{"compound": "a-InGaZnO4 model prepared by cooling at 3 K/ps", "system": "O atom (bonded to 3 In and 1 Ga; 3.29 Å from the defect) at interstitial H (charge +1; as a hydroxyl; nearest metals Zn at 2.4 Å, Zn at 2.5 Å, In at 2.7 Å, Ga at 2.7 Å and Zn at 2.8 Å)", "method": "DFT (r2SCAN)", "remark": "not checked against measurements; a learned potential made the glass; includes a lasting rearrangement of the glass; without the cell's charged background, about 0.2 eV higher per unit of positive charge; with the core hole its sign may differ", "initial-state O 1s binding-energy shift (relative to its element's mean in the defect-free film) [eV]": 0.03, "initial-state O 1s binding-energy shift (relative to the same atom without the defect) [eV]": -0.04}
{"compound": "gas-phase GaH2(NH2) fragmenting into GaH(NH2) and atomic hydrogen", "method": "PBE0-D3(BJ)//ωB97X-D3(BJ)", "remark": "not checked against measurements", "bond dissociation energy at 0 K [eV]": 3.34}
{"compound": "SnF4(001)", "system": "reaction Sn* + 4 F* + 2 Ga(NMe2)3(g) → Sn vacancy + SnF2(NMe2)2(g) + 2 GaF(NMe2)2(g) at a top Sn atom (originally bonded to 6 F), 1.65 nm² cell", "method": "rev-vdW-DF2//r2SCAN+rVV10", "remark": "r2SCAN+rVV10 missed its lab check on which materials etch", "overall reaction energy per atom removed [eV]": 2.60}
{"compound": "Ru(tmm)(CO)3 adsorbed on Ru(0001)", "system": "tmm: trimethylenemethane", "method": "detailed balance with unit sticking on rev-vdW-DF2", "remark": "this method missed its lab check on binding energies; some starts fell apart, so it may be short-lived", "log10 of the desorption rate constant in s⁻¹ (200 °C)": -18.3, "log10 of the desorption rate constant in s⁻¹ (300 °C)": -12.0, "log10 of the desorption rate constant in s⁻¹ (400 °C)": -7.5}
{"compound": "α-Al2O3", "space_group": "R-3c", "system": "C at the O position paired with Ca at the Al position (C_O–Ca_Al), charge +1, C1 symmetry", "method": "PBEsol at r2SCAN's lattice", "mean distance from C to 2 O neighbours (for the defect's C, 80-site cell, one k-point) [Å]": 1.517}
{"compound": "amorphous HfO2 with 6.7 OH per 100 Å² of surface", "system": "reaction O-H* + Hf(NMe2)4 → O-Hf(NMe2)3* + HNMe2 (Hf(NMe2)4 = tetrakis(dimethylamido)hafnium) at a full inhibitor layer of (diethylamino)trimethylsilane (bound by SiMe3(NEt2) + H* → SiC3H9* + C4H11N; 2.5 per nm²), 1.19 nm² cell, gas at 10 Pa", "method": "transition-state theory on ωB97M-V//r2SCAN+rVV10", "remark": "not checked against measurements; a surface atom is drawn up, over an unknown barrier; one patch of a glass that a learned potential made; the top may be a constrained point on the way into the layer; with estimated vibrations", "log10 of the net rate per site in s⁻¹, ignoring competing reactions (150 °C)": -13.6, "log10 of the net rate per site in s⁻¹, ignoring competing reactions (250 °C)": -12.0, "log10 of the net rate per site in s⁻¹, ignoring competing reactions (350 °C)": -10.9}
{"compound": "β-Si3N4(0001) with 6.0 OH/nm² and 6.0 NH/nm²", "system": "reaction O-H* + Ru(EtCp)(NC4H4) → O-Ru(EtCp)* + pyrrole (Ru(EtCp)(NC4H4) = (ethylcyclopentadienyl)(pyrrolyl)ruthenium), 1.50 nm² cell", "method": "ωB97M-V//r2SCAN+rVV10", "remark": "r2SCAN+rVV10 missed its lab check on barriers; the slab has a lower form", "activation barrier (from the adsorbed state) [eV]": 1.29, "transition-state energy (relative to the separated reactants) [eV]": 0.22}
{"compound": "otherwise clean Si(001)-2×1, calculated in a cell of four dimers", "system": "reaction Cl* + H* → HCl(g) (recombinative desorption) at the two atoms of one dimer (Si-Cl and Si-H), 1.18 nm² cell", "method": "HSE06-D3(BJ)//r2SCAN+rVV10", "remark": "not checked against measurements", "reaction energy (to the separated products) [eV]": 2.85}
{"compound": "the reaction 2 AlH3(N(CH3)3)(g) + MoO2F2(g) → Mo(s) + 2 AlF(g) + 4/3 N(CH3)3(g) + 2 CO(g) + 6 H2(g) + 1/3 N2(g)", "method": "CCSD(T) with measured sublimation enthalpies", "reaction enthalpy at 298 K [eV]": 2.45}
{"compound": "aqueous conversion of [TiO(C2H2O4)(H2O)4]²⁺ (distorted octahedral, singlet, ligand bound by 1 carboxyl O, protonated at carboxyl O ×2) to [Ti(C2HO4)(OH)(H2O)3]²⁺ (octahedral, singlet, ligand bound by 2 carboxyl O, protonated at carboxyl O)", "system": "balanced by liquid water; ligand, in any protonation state: oxalate", "method": "r2SCAN-D4/SMD//B3LYP-D4 with no outer waters", "remark": "not checked against measurements", "standard Gibbs energy change at 25 °C [kJ/mol]": -1.9}
{"compound": "gas-phase WSCl3 fragmenting into WCl3 and atomic sulfur", "method": "r2SCAN-D4//ωB97X-D3(BJ)", "remark": "not checked against measurements", "bond dissociation energy at 0 K [eV]": 5.17}
{"compound": "α-AlF3(01-12) decorated with a single added AlF3 unit", "system": "ligand transfer F* + Hacac → acac* + HF, which hands acac to the added Al atom (originally bonded to 5 F), 1.92 nm² cell", "method": "r2SCAN+rVV10", "remark": "not checked against measurements", "adsorption energy before reaction (negative if bound) [eV]": -2.33, "reaction energy (from the separated reactants to the separated products) [eV]": -0.65, "reaction energy (from the separated reactants to the adsorbed products, before desorption) [eV]": -1.54, "desorption energy of the gaseous product [eV]": 0.89, "reaction energy (from the separated reactants to the separated products, in the surface's lowest form found) [eV]": -0.80}
{"compound": "single Cu atom adsorbed on Ir(111) at a biaxial strain of −3%", "method": "r2SCAN+rVV10", "distance to the nearest Ir atom (at its lowest site) [Å]": 2.49, "height above the clean surface's outermost atom (at its lowest site) [Å]": 1.98, "Bader charge (at its lowest site) [e]": 0.32, "magnitude of its Hirshfeld spin moment (at its lowest site) [μB]": 0.00, "energy in the hcp hollow less that in the fcc hollow [eV]": 0.037}
{"compound": "hydroxylated α-cristobalite SiO2(101) (4.9 OH/nm², single silanols)", "system": "etch step (*O)2SiF2 + HCOOH(g) → (*O)SiF2(OCHO) + *OH (HCOOH breaking the Si-O back bond; once the site has reacted with 1 HF), 1.63 nm² cell", "method": "HSE06-D3(BJ)//r2SCAN+rVV10 with a ωB97M-V cluster correction", "remark": "not checked against measurements", "adsorption energy before reaction (negative if bound) [eV]": -0.64, "reaction energy (from the separated reactants to the product) [eV]": 0.09}
{"compound": "Al/Ta co-doped tetragonal ZrO2 (P42/nmc) with 6.25% Al and 6.25% Ta on the cation sites", "system": "clamped to the polar phase's (001) plane at -2% biaxial strain, in its own lowest orientation, one quasi-random Zr28Al2Ta2O64 cell", "method": "DFT (LDA)", "remark": "the same calculation in r2SCAN+rVV10 missed its lab check", "mean static permittivity (at fixed strain)": 37.3, "static permittivity normal to the film (at fixed strain, with its fourfold axis in the film's plane)": 48.6, "lowest principal static permittivity (at fixed strain)": 20.3, "middle principal static permittivity (at fixed strain)": 42.2, "highest principal static permittivity (at fixed strain)": 49.3}
{"compound": "gas-phase dissociative electron attachment e⁻ + GeEt4 → GeEt3⁻ + C2H5", "method": "ωB97M-V//ωB97X-D3(BJ)", "remark": "not checked against measurements", "thermochemical threshold energy at 0 K [eV]": 1.95}